{"formula": "HgZnSeSO8", "sg": "Pm", "xc": "GGA-PBEsol", "remark": "doubtful: the cell and its end members may not have kept one structure", "energy relative to the composition-weighted average of HgZnSe2O8 and HgZnS2O8 in their Pm forms [meV/atom]": -6.232}